crystal, symmetry, functional, calculated energy gap [eV]
CaBi2O4, C2/m, r²SCAN, 2.2